First-principles data

Formula & Space group & Case & Theory & Ionization potential [eV] \\
\hline
ordered Ge$_{0.25}$Si$_{0.75}$ & #31 & (100) slab, 7.8 Å film with H-terminated surfaces & HSE06@PBE & 5.01 \\